Simulation summary

Q: What does r2SCAN+rVV10 give for Ti_3 cluster on 1L-MoS2 (lowest-energy geometry found, no chemical reaction with the support) (remark: this method missed its lab check; the intact adatom is only metastable; rests on an intact structure that is metastable against reacting with the surface)?
A: The energy gain per atom on clustering of isolated adatoms (positive if clustering is favorable) is 1.11 eV and the detachment energy of one atom to an isolated adatom is 2.40 eV.

Task: estimate the HSE06 result for Ni substituting for Ga in CuAu-I Ga0.5Al0.5As (alloy with ordered site occupancies) (remark: a charge may not be stable; this method missed its lab check).
Answer: minimum stable charge q_min -2 e

Q: What does ωB97M-V/SMD//B3LYP-D4 give for transition state 2 of the Si(OH)3-NH2 + OH⁻ reaction in water (Si-N cleavage, silicon nitride cluster model) (2 further explicit waters, etchant at 1 mol/L, associative path; at this point: H transfer)?
A: The WBI(Si–N_leaving) is 0.54, the IAO partial charge of the central Si is 1.84 e and the IAO charge on the leaving N is -0.90 e.

Q: What does HSE06 on r2SCAN geometries give for an O atom (bonded to 3 In and 1 Zn at 2.11 to 2.19 Å) in amorphous In-Zn oxide (In:Zn = 5:1) (defect-free, quenched sample 3) (remark: such values missed their lab check; a learned potential made the glass)?
A: The ¹⁷O quadrupole coupling C_Q (eQV_zz/h) is -1.19 MHz.

Q: What does LAK on r2SCAN geometries give for an In atom (neighbours O at 2.04, 2.06, 2.09, 2.17 and 2.54 Å; nearest metal Ga at 3.10 Å; 2.18 Å from the defect) at an O vacancy (charge +2; the missing O was bonded to 4 In; nearest metals In at 2.1 Å, In at 2.2 Å, In at 2.4 Å, In at 2.7 Å and In at 3.2 Å) in a-InGaO (In:Ga = 2:1) (remark: such values missed their lab check, which had only other elements; a learned potential made the glass; the sign means little, as η is near 1)?
A: The ¹¹⁵In nuclear quadrupole coupling constant (C_Q) is 264 MHz and the quadrupole asymmetry parameter η is 0.90.

Q: What does r2SCAN+rVV10//rev-vdW-DF2 give for the reaction Ir(EtCp)* + H* → Ir* + EtCpH* on Ir(100) (EtCpH: 1-ethylcyclopentadiene) (remark: the same calculation in rev-vdW-DF2 missed its lab check; only an estimate, as no saddle converged)?
A: The activation energy relative to the separately adsorbed reactants is 3.36 eV.

Task: estimate the HSE06-D3(BJ)//r2SCAN+rVV10 result for the ligand transfer F* + SiCl(CH3)3 → Cl* + SiF(CH3)3, which hands Cl to a top Hf atom (originally bonded to 5 F and 1 O) on amorphous HfO2 surface with an F coverage of 6.7 nm⁻² (surface unit cell of 1.19 nm²) (remark: r2SCAN+rVV10 missed its lab check on barriers; a more strongly bound state lies off this path; one patch of a glass that a learned potential made; the barrier may be largely the molecule's release from another site; the surface is metastable, as it has a lower form).
Answer: max_(i<j) (Ej − Ei) along the reaction path, including desorption 1.12 eV

Q: What does PW6B95-D3(BJ)//ωB97X-D3(BJ) give for SiF4 + PH3 → PH2SiF3 + HF (gas-phase protonolysis) (remark: the same calculation in ωB97M-V missed its lab check on activation energies)?
A: The singlet TS enthalpy relative to isolated reactants (T = 298 K) is 228.6 kJ mol⁻¹.